1. BiAlNi2Ti2 in I-42d, #122, N_Bi center: DFT-HSE06 (remark: further charges may be stable) (0/−) charge transition level above the VBM 0.32 eV, (0/−) charge transition level below the CBM 0.34 eV
2. RbAuSe2 in P4/mbm, 197Au Mössbauer spectrum: r2SCAN+rVV10 gold quadrupole splitting Δ 2.31 mm/s, principal EFG component Vzz at the Au site 21.2 ×10²¹ V/m², EFG asymmetry parameter η at the Au site 0.44
3. IrLa6Se5 in C2/m, #12: r2SCAN+rVV10 elastic tensor component C46 10.9 GPa
4. Pb2Au2Rb in C2/m, #12: DFT-r2SCAN magnitude of the Au quadrupole coupling constant 395 MHz, highest-frequency Au NQR line 200 MHz
5. 15R-zinc sulphide, CB electrons: HSE06 with spin–orbit coupling thermopower S with 1e+19 carriers/cm³ at 300 K -118 μV/K
6. BTO (BaTiO3) in C2221, #20, La_Ba center, site 4b at 0 0.0 0.25, in the growth that favours it most: r2SCAN with HSE06 band edges (remark: further charges may be stable) formation energy (charge +1, Fermi level at VBM) -2.87 eV
7. cubic Mo4GaSe8: DFT-r2SCAN energy above the hull (EAH) 13 meV atom⁻¹
8. Np3ZnNa4N8 in R-3m, #166: DFT-r2SCAN energy above the hull (EAH) 76 meV atom⁻¹